DFT results

rev-vdW-DF2 run on Ru(Me-amd)2(CO) adsorbed on Ru(10-15), Me-amd: N,N'-dimethylacetamidinate (remark: some starts fell apart, so it may be short-lived) finished: ruthenium–carbon bond length in the adsorbate = 2.00 Å, carbon–oxygen bond length in the adsorbate = 1.21 Å